Calculated properties

A Ga atom (bonded to 4 O; 3.47 Å from the defect) at an O vacancy holding two H (charge +2; as one H on metal and a hydroxyl; the missing O was bonded to 2 Ga and 1 Zn; nearest metals Ga at 1.9 Å, Ga at 1.9 Å, Ga at 3.5 Å, Zn at 3.8 Å and Ga at 3.8 Å) in a-GaZnO (Ga:Zn = 1:1) was studied in LAK on r²SCAN geometries (remark: such values missed their lab check; a learned potential made the glass; includes a lasting rearrangement of the glass), where its nuclear quadrupole coupling constant C_Q of ⁷¹Ga equals 11.8 MHz.